{"formula": "Ge–Si scission in SiGe by F⁻(aq) with NH₄⁺(aq) (cluster model: Ge(OH)₃-SiH₃)", "case": "3 further explicit waters, etchant at 1 mol/L, its parts already together, associative path", "xc": "ωB97M-V/SMD//B3LYP-D4", "remark": "this method missed its lab check", "Gibbs energy of the reactant complex relative to the separated reactants (25 °C) [kJ/mol]": 15.9, "Gibbs energy of the first transition state relative to the separated reactants (Ge-F forms, 25 °C) [kJ/mol]": 25.0, "Gibbs energy of the intermediate relative to the separated reactants (adduct, 25 °C) [kJ/mol]": 21.4, "Gibbs energy of the second transition state relative to the separated reactants (Ge-Si breaks and H transfer, 25 °C) [kJ/mol]": 149.0, "Gibbs energy of the product complex relative to the separated reactants (25 °C) [kJ/mol]": -7.5}
{"formula": "the aqueous cleavage of the Al-N bond of Al(NH2)2(NH3)-NHAl(NH2)2(NH3) (a cluster model of AlN) by HF with H3O⁺", "case": "3 further explicit waters, etchant at 1 mol/L, its parts already together, a path on which the metal first binds the new group", "xc": "r²SCAN-D4/SMD//B3LYP-D4", "remark": "this method missed its lab check; includes the metal's uptake of water; the metal may hold too few waters; forms with a further bridge, which can be much lower, were left out", "Gibbs energy of the reactant complex relative to the separated reactants (25 °C) [kJ/mol]": -428.3, "Gibbs energy of the first transition state relative to the separated reactants (Al-F forms, 25 °C) [kJ/mol]": -385.1, "Gibbs energy of the intermediate relative to the separated reactants (with the bond whole and a new group other than water on the metal, 25 °C) [kJ/mol]": -456.6, "Gibbs energy of the second transition state relative to the separated reactants (Al-N breaks, 25 °C) [kJ/mol]": -386.3, "Gibbs energy of the product complex relative to the separated reactants (25 °C) [kJ/mol]": -486.5}
{"formula": "NH₂O⁻-mediated Ge–Si bond scission in the SiGe model cluster GeH(OH)₂-SiH₃ in water", "case": "3 further explicit waters, etchant at 1 mol/L, associative path", "xc": "LC-ωPBE-D3(BJ)/SMD//B3LYP-D4", "remark": "this method missed its lab check", "Gibbs energy of the reactant complex relative to the separated reactants (25 °C) [kJ/mol]": 1.1, "Gibbs energy of the first transition state relative to the separated reactants (Ge-O forms and H transfer, 25 °C) [kJ/mol]": 23.1, "Gibbs energy of the first intermediate relative to the separated reactants (adduct, 25 °C) [kJ/mol]": 15.4, "Gibbs energy of the second transition state relative to the separated reactants (Ge-Si breaks, 25 °C) [kJ/mol]": 102.1, "Gibbs energy of the second intermediate relative to the separated reactants (with the bond broken and a new group on the center, 25 °C) [kJ/mol]": 82.6, "Gibbs energy of the third transition state relative to the separated reactants (H transfer, 25 °C) [kJ/mol]": 91.9}
{"formula": "F⁻-induced Si–Si bond scission in the silicon model cluster SiH₂(SiH₃)–SiH₃ in water", "case": "4 further explicit waters, etchant at 1 mol/L, associative path", "xc": "r²SCAN-D4/SMD//B3LYP-D4", "remark": "this method missed its lab check", "Gibbs energy of the reactant complex relative to the separated reactants (25 °C) [kJ/mol]": 29.5, "Gibbs energy of the first transition state relative to the separated reactants (Si-F forms, 25 °C) [kJ/mol]": 64.2, "Gibbs energy of the first intermediate relative to the separated reactants (adduct, 25 °C) [kJ/mol]": 51.1, "Gibbs energy of the second transition state relative to the separated reactants (Si-O forms and Si-Si breaks, 25 °C) [kJ/mol]": 112.4, "Gibbs energy of the second intermediate relative to the separated reactants (with the bond broken and a new group on the center, 25 °C) [kJ/mol]": 96.3, "Gibbs energy of the third transition state relative to the separated reactants (2 H transfers, 25 °C) [kJ/mol]": 97.9}
{"formula": "Si–N bond-breaking reaction between H₂F₃⁻ and a cluster mimicking silicon nitride (Si(NHSiH₃)F₂-NHSiH₃) under aqueous conditions", "case": "3 further explicit waters, etchant at 1 mol/L, associative path", "xc": "PBE0-D3(BJ)/SMD//B3LYP-D4", "remark": "this method missed its lab check", "Gibbs energy of the reactant complex relative to the separated reactants (25 °C) [kJ/mol]": 25.2, "Gibbs energy of the first transition state relative to the separated reactants (Si-F forms and H transfer, 25 °C) [kJ/mol]": 46.9, "Gibbs energy of the first intermediate relative to the separated reactants (adduct, 25 °C) [kJ/mol]": 9.9, "Gibbs energy of the second transition state relative to the separated reactants (2 H transfers, 25 °C) [kJ/mol]": 8.3, "Gibbs energy of the second intermediate relative to the separated reactants (adduct, 25 °C) [kJ/mol]": -1.4, "Gibbs energy of the third transition state relative to the separated reactants (Si-F forms and H transfer, 25 °C) [kJ/mol]": 19.5}
{"formula": "oxidative attack of aqueous HO₂⁻ on the Si–Ge bond of the SiH₂(GeH₃)–GeH₃ cluster model of SiGe", "case": "6 further explicit waters, etchant at 1 mol/L, multistep oxidation", "xc": "ωB97M-V/SMD//B3LYP-D4", "remark": "this method missed its lab check", "Gibbs energy of the reactant complex relative to the separated reactants (25 °C) [kJ/mol]": 20.7, "Gibbs energy of the first transition state relative to the separated reactants (Si-O forms, 25 °C) [kJ/mol]": 39.0, "Gibbs energy of the intermediate relative to the separated reactants (adduct, 25 °C) [kJ/mol]": 22.3, "Gibbs energy of the second transition state relative to the separated reactants (Ge-O forms, Si-Ge breaks, O-O breaks and H transfer, 25 °C) [kJ/mol]": 56.7, "Gibbs energy of the product complex relative to the separated reactants (25 °C) [kJ/mol]": -412.6}
{"formula": "the aqueous cleavage of the Si-O bond of Si(OH)2F-OSi(OH)3 (a cluster model of SiO2) by HF", "case": "6 further explicit waters, etchant at 1 mol/L, associative path", "xc": "PBE0-D3(BJ)/SMD//B3LYP-D4", "remark": "this method missed its lab check", "Gibbs energy of the reactant complex relative to the separated reactants (25 °C) [kJ/mol]": -0.3, "Gibbs energy of the first transition state relative to the separated reactants (Si-F forms, 25 °C) [kJ/mol]": 30.5, "Gibbs energy of the first intermediate relative to the separated reactants (adduct, 25 °C) [kJ/mol]": 8.8, "Gibbs energy of the second transition state relative to the separated reactants (H transfer, 25 °C) [kJ/mol]": 31.2, "Gibbs energy of the second intermediate relative to the separated reactants (adduct, 25 °C) [kJ/mol]": 32.4, "Gibbs energy of the third transition state relative to the separated reactants (Si-O breaks, 25 °C) [kJ/mol]": 35.0}
{"formula": "oxidative attack of aqueous ClO⁻ on the Ge–Si bond of the GeH(SiH₃)₂–SiH₃ cluster model of SiGe", "case": "3 further explicit waters, etchant at 1 mol/L, multistep oxidation", "xc": "PBE0-D3(BJ)/SMD//B3LYP-D4", "remark": "this method missed its lab check", "Gibbs energy of the reactant complex relative to the separated reactants (25 °C) [kJ/mol]": 41.3, "Gibbs energy of the first transition state relative to the separated reactants (Si-O forms, 25 °C) [kJ/mol]": 43.9, "Gibbs energy of the intermediate relative to the separated reactants (with the bond whole, 25 °C) [kJ/mol]": 40.1, "Gibbs energy of the second transition state relative to the separated reactants (Ge-O forms, Ge-Si breaks and O-Cl breaks, 25 °C) [kJ/mol]": 46.2, "Gibbs energy of the product complex relative to the separated reactants (25 °C) [kJ/mol]": -347.5}
{"formula": "Si–C cleavage reaction Si(OH)F₂–CH₃ + H2O in aqueous solution (ethylenediamine-assisted, cluster model of low-k OSG)", "case": "3 further explicit waters, etchant at 1 mol/L, associative path", "xc": "ωB97M-V/C-PCM//B3LYP-D4", "remark": "this method missed its lab check", "Gibbs energy of the reactant complex relative to the separated reactants (25 °C) [kJ/mol]": 1.5, "Gibbs energy of the first transition state relative to the separated reactants (Si-O forms and 2 H transfers, 25 °C) [kJ/mol]": 34.1, "Gibbs energy of the intermediate relative to the separated reactants (adduct, 25 °C) [kJ/mol]": -5.5, "Gibbs energy of the second transition state relative to the separated reactants (Si-C breaks and H transfer, 25 °C) [kJ/mol]": 144.6, "Gibbs energy of the product complex relative to the separated reactants (25 °C) [kJ/mol]": -71.5}
{"formula": "silicon–oxygen bond rupture by HF together with a second HF in water for the Si(CH₃)₂(OH)–OSi(OH)₃ cluster representing a low-k organosilicate", "case": "3 further explicit waters, etchant at 1 mol/L, its parts already together, associative path", "xc": "LC-ωPBE-D3(BJ)/SMD//B3LYP-D4", "remark": "this method missed its lab check", "Gibbs energy of the reactant complex relative to the separated reactants (25 °C) [kJ/mol]": 17.9, "Gibbs energy of the first transition state relative to the separated reactants (Si-F forms, 25 °C) [kJ/mol]": 70.7, "Gibbs energy of the intermediate relative to the separated reactants (adduct, 25 °C) [kJ/mol]": 48.3, "Gibbs energy of the second transition state relative to the separated reactants (Si-O breaks and 2 H transfers, 25 °C) [kJ/mol]": 68.5, "Gibbs energy of the product complex relative to the separated reactants (25 °C) [kJ/mol]": 18.4}
{"formula": "Ge–O bond cleavage in Ge(OH)F₂-OSiH₃ (a cluster model of SiGe oxide) by H₃PO₄ in aqueous solution", "case": "3 further explicit waters, etchant at 1 mol/L, associative path", "xc": "LC-ωPBE-D3(BJ)/SMD//B3LYP-D4", "remark": "this method missed its lab check", "Gibbs energy of the reactant complex relative to the separated reactants (25 °C) [kJ/mol]": 12.7, "Gibbs energy of the first transition state relative to the separated reactants (Ge-O forms and H transfer, 25 °C) [kJ/mol]": 16.2, "Gibbs energy of the first intermediate relative to the separated reactants (adduct, 25 °C) [kJ/mol]": -4.3, "Gibbs energy of the second transition state relative to the separated reactants (Ge-O forms, 25 °C) [kJ/mol]": 6.2, "Gibbs energy of the second intermediate relative to the separated reactants (adduct, 25 °C) [kJ/mol]": -13.9, "Gibbs energy of the third intermediate relative to the separated reactants (adduct, 25 °C) [kJ/mol]": -6.0}
{"formula": "the aqueous cleavage of the Si-Ge bond of SiH(OH)2-GeH3 (a cluster model of SiGe) by NH2O⁻", "case": "3 further explicit waters, etchant at 1 mol/L, associative path", "xc": "LC-ωPBE-D3(BJ)/SMD//B3LYP-D4", "remark": "this method missed its lab check", "Gibbs energy of the reactant complex relative to the separated reactants (25 °C) [kJ/mol]": -25.5, "Gibbs energy of the first transition state relative to the separated reactants (Si-O forms, 25 °C) [kJ/mol]": 20.0, "Gibbs energy of the first intermediate relative to the separated reactants (adduct, 25 °C) [kJ/mol]": -3.0, "Gibbs energy of the second transition state relative to the separated reactants (Si-Ge breaks, 25 °C) [kJ/mol]": 8.5, "Gibbs energy of the second intermediate relative to the separated reactants (with the bond broken and a new group on the center, 25 °C) [kJ/mol]": -22.5, "Gibbs energy of the third transition state relative to the separated reactants (H transfer, 25 °C) [kJ/mol]": -15.6}